Computed values

crystal  symmetry  system  method  remark  result
InAl3PAs3  R3m  (11-20) surface plane, 4.1 Å thick layer  GGA-PBEsol  -  VBM depth below vacuum 5.61 eV
CeMo2CSi2  P4/mmm  neutral Ce vacancy defect (Vac_Ce), 24-atom host supercell, chemical potentials taken from the elemental phases  r²SCAN  -  defect formation enthalpy ΔHf 4.92 eV
In3Ga2P2Sb3  C2  Si dopant on a Ga site (Si_Ga), sublattice concentration 1/6  HSE  doubtful: it includes the strain energy of another functional's geometry  substitution energy E_sub 1.77 eV
K5AuCl4  C2/m  (110) surface, 12.6 Å film  LDA  -  CBM depth below vacuum 2.04 eV
sodium cadmium gallium oxide NaCd2GaO4  I-42m  -  evGW@r²SCAN  -  theoretical largest spacing between adjacent energy levels near the Fermi level 2.193 eV; theoretical energy gap between occupied and unoccupied states 2.193 eV
MgGeO3  -  (110) film, about 8 Å thick  LDA  -  theoretical smallest valence-to-conduction band gap at the same k-point 1.987 eV
Zr2Ti3NbN6  P3m1  neutral Nb-on-Ti antisite (site 3 of 3), 48-atom cell, from the pure elements  MACE-MPA-0 (machine-learned potential)  -  defect formation enthalpy ΔHf 1.44 eV
Hf2Ti3Rh  R-3m  neutral Hf vacancy, 24-atom cell, from the pure elements  GAM  doubtful: it includes the strain energy of another functional's geometry  defect formation enthalpy ΔHf 5.41 eV
lead cadmium tin selenide Pb2CdSnSe4  R-3m  -  HSE  -  cell parameter a 4.257 Å; c-axis lattice parameter 41.56 Å
MgLa2GeO6  R-3  As substituting for O, 1 in 18  optB88-vdW  -  theoretical largest spacing between adjacent energy levels near the Fermi level 1.320 eV; theoretical energy gap between occupied and unoccupied states 0.000 eV
TiTaMo2Co12 intermetallic  P-6m2  -  HISS  -  DOS within ~0.4 eV of EF 0.345 states/eV per atom
Ir2Pt intermetallic  I4/mmm  (100) surface plane, 8.2 Å thick layer  r²SCAN  -  surface energy γ 2.68 J m-2
La2Ir4AsP3  P-4m2  neutral interstitial Ir (Ir_i), 30 atoms per supercell  GGA-PBEsol  -  DOS within ~0.4 eV of EF 0.418 states/eV per atom
Cd8Se3STe4  Pm  -  LDA  doubtful: the gap is so narrow that the bands may be crossed or inverted  theoretical band gap 0.06 eV
double perovskite Sr2ScSbO6  P21/c  (010) surface plane, 11.4 Å thick layer  r²SCAN  -  theoretical band gap 2.81 eV
cadmium mercury telluride Cd3Hg4Te7  Cm  In dopant on a Hg site (In_Hg) (site 1 of 4), sublattice concentration 1/8  OFR2  -  theoretical energy gap between occupied and unoccupied states 0.000 eV